Computed values

## transition state of the gas-phase protolysis MoH2Cp2 + (CH3)3CNH2 → MoH((CH3)3CNH)Cp2 + H2, along the singlet reaction coordinate
ωB97X-D3(BJ) results
H–H distance of the bond being formed: 1.67 Å
H-H Mayer bond order (forming bond): 0.15

## the transition state of the gas-phase protolysis SiH(N(CH3)2)3 + HCl → SiCl(N(CH3)2)3 + H2, singlet path
ωB97X-D3(BJ) results
H–H distance of the bond being formed: 0.83 Å
H-H Mayer bond order (forming bond): 0.60